Compound, Symmetry, Functional, Formation enthalpy [eV/atom]
BiAl3O6, C2/c, r2SCAN+rVV10, -2.81
monoclinic BaCo2NbN3, "P2_1/c, no. 14", HSE06, -0.65
monoclinic ScAlZrSe5, "Pm, no. 6", r2SCAN+rVV10, -1.50
trigonal CaCuZnMnSe4, "P3m1, no. 156", r2SCAN, -1.03
monoclinic Co2Zr2TaN5, "Pc, no. 7", r2SCAN, -0.98
hexagonal Ti2Zn3Sn, "P-62m, no. 189", r2SCAN, -0.16
AgMgZnInTe4, I-4, r2SCAN+rVV10, -0.54
Si2O3F2, P321, r2SCAN, -3.16